Simulation summary

formula, symmetry, system, functional, result
Zr₃TaC₄, "Pm3̄m, cubic", -, r2SCAN, work of adhesion at the interface with Cu(001) calculated with the r2SCAN functional 1.84 J/m2; W_ad/W_coh with Cu(001) (r2SCAN) 0.53
TiBe, "Pm3̄m, cubic", -, r2SCAN, work of adhesion at the interface with Cu(001) calculated with the r2SCAN functional 3.38 J/m2
Ba₂HfO₄, "I4/mmm, tetragonal", partner: Cu(001), r2SCAN, work of adhesion at the interface with Cu(001) calculated with the r2SCAN functional 0.57 J/m2
Ti₃VC₄, "Cmmm, orthorhombic", -, r2SCAN, work of adhesion at the interface with Cu(001) calculated with the r2SCAN functional 1.81 J/m2
ZrPtGa, "P6̄2c, hexagonal", -, r2SCAN, work of adhesion at the interface with Cu(001) calculated with the r2SCAN functional 3.22 J/m2; W_ad/W_coh with Cu(001) (r2SCAN) 0.921